First-principles data

## tantalum molybdenum nitride TaMoN (P4/nmm), Li-for-Mo substitution, 1 in 8
HSE06 results
density of states within about 0.4 eV of the Fermi level: 0.258 states/eV per atom

## Au4Zn3In (Pmma), Pb substituting for In, 1 in 4
r²SCAN results
remark: doubtful: it includes the strain energy of another functional's geometry
substitution energy: 0.89 eV

## HfSn2PtS8 (C2/m)
r²SCAN results
lattice constant a: 12.52 Å
lattice constant b: 7.389 Å
lattice constant c: 7.121 Å

## potassium praseodymium telluride KPrTe4 (P4/nbm), (1 0 0) face, 10.2 Å film
GAM results
work function: 4.35 eV